DFT results

| Crystal | Space group | System | expt. | Functional | Remark | Result |
|---|---|---|---|---|---|---|
| Zn2SnMgO4 | P-42m, #111 | at 12 GPa | - | GLLB-SC | doubtful | directionally averaged hole effective mass (harmonic mean) 1.538 m_e |
| WMoSe4 | Pmmn | +1% biaxial strain in the (010) plane, other dimensions held | - | PBE+D3(BJ) | - | directionally averaged hole effective mass (harmonic mean) 0.850 m_e; strain energy per atom 2.631 meV/atom; average in-plane stress (σ_xx + σ_yy)/2 (tensile > 0) 2.218 GPa |
| ordered Mg0.25Cd0.25Zn0.5S | Amm2, #38 | - | - | r²SCAN | - | directionally averaged hole effective mass (harmonic mean) 0.479 m_e |
| mercuric telluride | P3_221, #154 | -1% biaxial strain in the (0001) plane | unstrained HgTe (F-43m): hole mass 0.5 m_e (density-of-states) | PBE | - | directionally averaged hole effective mass (harmonic mean) 0.648 m_e; strain energy per atom 0.390 meV/atom; average in-plane stress (σ_xx + σ_yy)/2 (tensile > 0) -0.185 GPa |
| GeSi2O6 | C2, #5 | -2.4% uniaxial strain along [100] | - | PBE | doubtful | directionally averaged hole effective mass (harmonic mean) 3.785 m_e |
| LaSiGeTaO8 | I-4m2, #119 | +1.5% biaxial strain in the (100) plane | - | PBEsol | doubtful | directionally averaged hole effective mass (harmonic mean) 0.860 m_e; strain energy per atom 7.238 meV/atom |
| Ba2LaSbO6 | R-3 | +2% biaxial strain in the (0001) plane | - | r²SCAN | doubtful | directionally averaged hole effective mass (harmonic mean) 6.138 m_e |
| GaScCu2O4 | P-3m1, #164 | - | - | PW91 | doubtful | directionally averaged hole effective mass (harmonic mean) 1.466 m_e |
| Zr2Al2O7 | C2/m, #12 | - | - | PBEsol | - | directionally averaged hole effective mass (harmonic mean) 1.618 m_e |
| ordered Sc0.25Ga0.25Al0.5N | P3m1, #156 | - | - | PBE | - | directionally averaged hole effective mass (harmonic mean) 0.722 m_e; modulus of rigidity (Hill average) 81.10 GPa; Hill Young's modulus E_H 209.7 GPa; c11 300.2 GPa; c12 108.4 GPa |
| ScGa2AlO6 | Cm | +1.5% biaxial strain in the (100) plane, other dimensions held | - | PBE | doubtful | directionally averaged hole effective mass (harmonic mean) 2.493 m_e |
| WSe3 | P21/c | - | - | PBE | - | directionally averaged hole effective mass (harmonic mean) 0.706 m_e |